{"formula": "reaction MoO2(acac)2* + O* → MoO2(CH3C(O)CHC(CH2)O)(acac)* + OH* on Mo(321)", "case": "acac: acetylacetonate", "xc": "harmonic transition-state theory on optB88-vdW//rev-vdW-DF2", "remark": "the same calculation in rev-vdW-DF2 missed its lab check on barriers; the barrier may be far too high, as the path may not begin at the reactant's lowest pose", "lg(k_f/s⁻¹) at 200 °C, site-normalised, unit coverages": -4.9, "lg(k_f/s⁻¹) at 300 °C, site-normalised, unit coverages": -1.8, "lg(k_f/s⁻¹) at 400 °C, site-normalised, unit coverages": 0.4, "base-10 logarithm of the per-site reverse rate constant in s⁻¹ at 300 °C and unit coverages": -8.5}
{"formula": "initially bare Al(110), after adsorbing 8.9 Br per nm²", "case": "removal of one surface atom as AlBr2(g), 0.90 nm² cell", "xc": "rev-vdW-DF2//r2SCAN+rVV10", "remark": "not checked against measurements; a rebuilt layer, which a real surface needn't reach; an upper bound", "lowest removal energy found among the sites, with any ligands supplied by the surface [eV]": 2.21}
{"formula": "aqueous [Cu(CHO2)(H2O)5]⁺", "case": "octahedral, doublet, ligand bound by 1 carboxyl O; ligand, in any protonation state: formate", "xc": "ωB97M-V/SMD//B3LYP-D4 with 12 explicit outer waters", "total IAO charge of the explicit outer hydration shell [e]": 0.32}
{"formula": "charge-compensated Sr-doped tetragonal ZrO2 (P42/nmc) with Sr on 3.12% of cation sites and vacancies on 1.56% of O sites", "case": "+1% biaxial strain relative to the polar phase's (001) plane, lowest-energy orientation for this phase, one Zr31SrO63 SQS cell", "xc": "r2SCAN+rVV10", "remark": "this method missed its lab check; the tetragonal cell is distorted, and is tetragonal only on average; linear only in small fields; functionals disagree widely", "mean static relative permittivity at constant strain": 63.7, "ε_⊥ at constant strain (4-fold axis in-plane)": 51.0, "minimum principal value of the static relative permittivity tensor at fixed strain": 19.9, "intermediate principal static dielectric constant (strain-clamped)": 48.7, "largest principal static ε_r at constant strain": 122.5}
{"formula": "C6H6 adsorbed on Al-terminated Al3Ti(110)", "xc": "detailed balance with unit sticking on rev-vdW-DF2", "remark": "this method missed its lab check on binding energies", "common logarithm of the desorption rate coefficient k_des in s⁻¹ at 200 °C": 10.3, "common logarithm of the desorption rate coefficient k_des in s⁻¹ at 300 °C": 11.0, "common logarithm of the desorption rate coefficient k_des in s⁻¹ at 400 °C": 11.5}
{"formula": "monoclinic HfO2", "case": "Re_Hf defect, lowest-energy configuration for each charge state", "xc": "DFT-HSE06", "remark": "the supercell may bias an open shell's anisotropy; not checked against measurements", "algebraically smallest eigenvalue of P_ij, the elastic dipole tensor, in the +1 charge state with E_F at the valence-band edge (positive if the crystal expands) [eV]": -9.8, "elastic dipole tensor, middle principal component, q = +1, E_F at VBM, positive if the defect expands the lattice [eV]": -7.1, "largest elastic dipole eigenvalue at charge +1, Fermi energy at the valence-band maximum (positive if the lattice expands) [eV]": -4.7}
{"formula": "gaseous OsCl", "case": "name: osmium monochloride", "xc": "ωB97M-V//ωB97X-D3(BJ)", "relative electronic energy of the sextet (quartet = 0) [eV]": 0.28}
{"formula": "Si(100)-(2×1), with one H on each dimer atom, then modified (H replaced by Cl: 3.4 per nm²)", "case": "recoil ejection of SiCl from the surface, kick along the outward normal to the group SiCl as a whole, which has 3 Si-Si bonds to the surface and whose Si lies 1.96 Å below the highest atom, 1.18 nm² cell at 0 K, one trajectory after a recoil of 10.13 eV", "xc": "r2SCAN molecular dynamics", "Δz of SiCl at 9.46 fs [angstrom]": 0.52, "Δz of SiCl at 19.61 fs [angstrom]": 1.02, "Δz of SiCl at 32.69 fs [angstrom]": 1.56, "Δz of SiCl at 47.8 fs [angstrom]": 2.06, "Δz of SiCl at 65.4 fs [angstrom]": 2.55, "Δz of SiCl at 85.2 fs [angstrom]": 3.02}
{"formula": "fluorite-type CoSi2", "case": "(Ru_Co–v_Co) defect complex, at the global minimum of its migration energy profile", "xc": "DFT-PBEsol", "remark": "a rival form or path lies close; not checked against measurements", "trace of the relaxation volume tensor [Å^3]": 1.0}
{"formula": "Si–O scission (cluster: Si(OSiH3)2(CH3)-OSiH3, model for: low-k OSG, etchant: HF, solvent: water)", "case": "3 extra explicit H2O, [etchant] = 1 M, associative pathway", "xc": "ωB97M-V/C-PCM//B3LYP-D4", "remark": "this method missed its lab check; in ωB97M-V/SMD it lies below a neighboring minimum, so is no barrier from that side", "Gibbs free energy of TS2 (Si–O bond cleavage with H transfer) relative to the separated reactants at 25 °C [kJ/mol]": 70.0}
{"formula": "beta-Ga2O3", "sg": "C2/m", "case": "(Sn_Ga–H_i) defect complex, q = 0, 6-coordinate Ga site, point group Cs", "xc": "HSE06 at r2SCAN's lattice", "mean H–Ga distance (defect H to 2 Ga neighbours) [angstrom]": 1.704}
{"formula": "the gas-phase dissociative ionization e⁻ + ZrMeF2 → ZrMeF + F⁺ + 2 e⁻", "xc": "B2GP-PLYP-D3(BJ)//ωB97X-D3(BJ)", "remark": "not checked against measurements; a ground state's spin is unsure", "0 K thermochemical threshold energy [eV]": 24.35}
{"formula": "amorphous InGaZnO4 of low density (4.75 g/cm³)", "case": "O atom (bonded to 2 In and 1 Ga at 1.81 to 2.21 Å), defect-free, quenched sample 1", "xc": "HSE06 on r2SCAN geometries", "remark": "such values missed their lab check; a learned potential made the glass; the sign means little, as η is near 1", "nuclear quadrupole coupling constant C_Q of ¹⁷O [MHz]": -5.86}
{"formula": "gas-phase ion-pair formation e⁻ + Al(OMe)3 → Al(OMe)2⁺ + OCH3⁻ + e⁻", "xc": "B2GP-PLYP-D3(BJ)//ωB97X-D3(BJ)", "remark": "not checked against measurements", "0 K thermochemical threshold energy [eV]": 10.15}
{"formula": "ordered Hf0.5Zr0.5O2", "sg": "Pc", "case": "(v_O–v_O) defect complex, polar orthorhombic phase, Hf and Zr in alternate (001) planes, charge +1, spin 1/2, on the O site with 1 Hf and 2 Zr at a mean 2.11 Å and the O site with 2 Hf and 2 Zr at a mean 2.19 Å, about C1 symmetry, nucleus: O with 2 Zr at 2.14 to 2.15 Å and 2 Hf at 2.15 to 2.29 Å, 2.14 Å from the atom with the most spin", "xc": "r2SCAN on HSE06 geometries", "remark": "in a test radical the isotropic part was over 25% off the all-electron value", "a_iso(¹⁷O) [MHz]": -13.3, "¹⁷O dipolar hyperfine coupling T (A∥ = a_iso + 2T) [MHz]": -2.09}
{"formula": "β-ZrF4(100)", "case": "top Zr atom (originally bonded to 6 F) carrying 2 PMe3, 1.54 nm² cell", "xc": "r2SCAN+rVV10", "remark": "a state may be metastable", "Bader charge of the Zr atom [e]": 2.71, "summed ligand Bader charge [e]": 0.44, "outward relaxation of the Zr atom [angstrom]": 0.24, "minimum bond length of the Zr atom to the surface [angstrom]": 2.09, "number of bonds still linking the Zr atom to the surface": 5}
{"formula": "Mo(110) substrate with a pseudomorphic Nb coating", "xc": "r2SCAN+rVV10", "remark": "this method missed its lab check on wetting", "differential formation energy per atom of monolayer 1, unstrained bulk metal reference (wetting if negative) [eV]": -0.41, "ΔE per atom for adding monolayer 2 from unstrained bulk metal [eV]": -0.07, "ΔE per atom for adding monolayer 3 from unstrained bulk metal [eV]": 0.03, "difference in surface energy between the 1 ML-covered and clean substrate, film atoms referenced to the bulk metal [J/m²]": -0.94, "−E_ads per atom for the first monolayer, relative to free atoms (positive = bound) [eV]": 7.17, "burial energy per atom of the first monolayer, below the substrate's top layer [eV]": 0.19}
{"formula": "reaction RhO(chd)* → Rh(chd)* + O* on Rh(211)", "case": "chd: 1,3-cyclohexadiene", "xc": "harmonic transition-state theory on optB88-vdW//rev-vdW-DF2", "remark": "the same calculation in rev-vdW-DF2 missed its lab check on barriers", "lg(k_fwd/s⁻¹) at 200 °C": 11.5, "lg(k_fwd/s⁻¹) at 300 °C": 11.7, "lg(k_fwd/s⁻¹) at 400 °C": 11.9, "base-10 logarithm of the per-site reverse rate constant in s⁻¹ at 300 °C and unit coverages": 8.3}
{"formula": "zircon-type ZrSiO4", "case": "N_O defect, charge 0, spin 1/2, about Cs symmetry, nucleus: N with 1 Si at 1.71 Å and 2 Zr at 2.19 to 2.28 Å, part of the defect and with the most spin", "xc": "DFT-HSE06", "nitrogen-14 hyperfine interaction tensor eigenvalue closest to zero [MHz]": -16.0, "¹⁴N HFC principal value A_ii (second largest in magnitude) [MHz]": -17.6, "largest-magnitude principal component of the nitrogen-14 hyperfine interaction [MHz]": 98.4, "part of the ¹⁴N hyperfine constant a_iso due to core-electron spin polarization [MHz]": -38.4}
{"formula": "pyridine adsorbed on bare Cu(100)", "case": "coverage 0.99 per nm², intact", "xc": "r2SCAN+rVV10", "net atoms-in-molecules (Bader) charge on the adsorbate [e]": -0.36, "change in work function on adsorption (ΔΦ) [eV]": -0.81}
{"formula": "reaction [Cu(H2O)4]⁺ + C3H4N2 ⇌ [Cu(C3H4N2)(H2O)2]⁺ + 2 H2O in water", "case": "ligand, in any protonation state: imidazole", "xc": "ωB97M-V/SMD//B3LYP-D4 with 12 explicit outer waters plus a DLPNO-CCSD(T) correction found without them", "remark": "the same calculation in ωB97M-V/SMD missed its lab check; the method's mean absolute error on like measurements is 2.3 log units; a structure keeps a stray imaginary mode", "log10 K_assoc at T = 25 °C": 8.2}
{"formula": "N2(a) → 2 N(a), NiSi(111), Ni/Si termination", "xc": "harmonic transition-state theory on RPBE//rev-vdW-DF2", "remark": "the reactant is unbound in this method, so this means little", "lg(k_fwd/s⁻¹) at 200 °C": 2.7, "lg(k_fwd/s⁻¹) at 300 °C": 4.5, "lg(k_fwd/s⁻¹) at 400 °C": 5.9}
{"formula": "wurtzite AlN co-doped with Zn (16.7% of cation sites) and Zr (16.7% of cation sites)", "case": "(0001) film, equibiaxial strain +1%, one SQS realization, cell contents Al32Zn8Zr8N48", "xc": "r2SCAN+rVV10", "average Born dynamical charge of Al transverse to the c axis [e]": 2.65, "average cc component of the Born effective charge tensor of Al [e]": 2.79, "average Born dynamical charge of Zn transverse to the c axis [e]": 1.86, "average cc component of the Born effective charge tensor of Zn [e]": 1.98, "average Born dynamical charge of Zr transverse to the c axis [e]": 3.91, "average cc component of the Born effective charge tensor of Zr [e]": 4.37}
{"formula": "the reaction Co(CH2CCH2)(CO)3* → Co(CO)3* + CH2CCH2* on Co(0001)", "xc": "harmonic transition-state theory on RPBE//rev-vdW-DF2", "lg(k_fwd/s⁻¹) at 200 °C": 9.3, "lg(k_fwd/s⁻¹) at 300 °C": 10.0, "lg(k_fwd/s⁻¹) at 400 °C": 10.5}
{"formula": "β-Si3N4(0001) with 6.0 OH and 6.0 NH per nm²", "case": "reaction N-H* + Mo(NMe2)4 → N-Mo(NMe2)3* + HNMe2 (Mo(NMe2)4 = tetrakis(dimethylamido)molybdenum), 1.50 nm² cell, gas at 10 Pa", "xc": "transition-state theory on ωB97M-V//r2SCAN+rVV10", "remark": "r2SCAN+rVV10 missed its lab check on sticking probabilities; a higher saddle may lie on the way; an unconfirmed saddle; its electronic state is in doubt; the slab has a lower form; with estimated vibrations", "log10 of the rate constant from the adsorbed state in s⁻¹ at 250 °C": -2.6}
{"formula": "β′-AgZn", "sg": "Pm-3m", "case": "r2SCAN-optimized geometry", "xc": "DFT-PBEsol", "Fermi velocity averaged over the Fermi surface [×10⁵ m/s]": 14.8}
{"formula": "wurtzite AlN doped with 16.7% B on the cation sites", "case": "(0001) layer under equibiaxial strain of +3%, one Al40B8N48 special quasi-random cell, domain-wall-free polarity inversion through the h-BN-like layered structure", "xc": "DFT (LDA)", "remark": "the same calculation in r2SCAN+rVV10 missed its lab check; real films switch at far lower fields", "forward-switching intrinsic E_c, from the steepest gradient of the energy–polarization path [MV/cm]": 28.3, "intrinsic switching field from the maximum slope of the energy path, backward [MV/cm]": 26.8}
{"formula": "AlClF adsorbed on an aluminum-terminated γ-TiAl(110) slab", "xc": "r2SCAN+rVV10//rev-vdW-DF2", "remark": "the same calculation in rev-vdW-DF2 missed its lab check; the slab's lower magnetic state isn't used", "energy of formation from Al(s), HCl(g), HF(g) and H2(g) [eV]": -4.00}
{"formula": "CH3CHC on Si-terminated Mo3Si(110)", "xc": "r2SCAN+rVV10//rev-vdW-DF2", "remark": "the same calculation in rev-vdW-DF2 missed its lab check", "formation energy ΔE_f with respect to gaseous CH4 and H2 [eV]": 3.01}
{"formula": "vacancy-compensated Be-doped HfO2 (monoclinic, P21/c) with 3.12% Be on cation sites and 1.56% vacancies on O sites", "case": "-2% biaxial strain relative to the polar phase's (001) plane, lowest-energy orientation for this phase, one Hf31BeO63 SQS cell", "xc": "r2SCAN+rVV10", "ρ [g/cm3]": 10.202, "effective polar phonon frequency [cm-1]": 363}
{"formula": "a shorted capacitor of tetragonal (P4mm) PbTiO3 (001) between SrO-ended SrIrO3(001) electrodes", "case": "17 cation planes thick, ending in TiO2, cubic perovskite SrIrO3 strained to fit the film, abrupt single-domain model", "xc": "PBEsol with a finer k-mesh on r2SCAN+rVV10 geometries", "remark": "the same calculation in r2SCAN+rVV10 missed its lab check; carriers spilled into the film in r2SCAN+rVV10, so barriers and fields reflect a pinned band edge, not the interface; includes any change in the interface's bonding", "change in electron Schottky barrier height on polarization reversal (P away from minus toward the electrode) [eV]": 1.20}
{"formula": "gas-phase Mg(SiH3)2 fragmentation yielding Mg(SiH3) and SiH3", "xc": "PBE0-D3(BJ)//ωB97X-D3(BJ)", "remark": "not checked against measurements", "bond strength (BDE, 0 K) [eV]": 2.41}